When C_Si near the SiO2/4H-SiC polar-face interfaces (model 3) (interface 1 between SiO2 and the Si face, (0001), of 4H-SiC, site 0.8 Å into the 4H-SiC, bonded to 3 C and 1 O) is calculated with HSE06 (remark: one site in one model; this method missed its lab check), the isotropic C-13 hyperfine coupling of the atom with the most spin at charge state -1 is 121.1 MHz.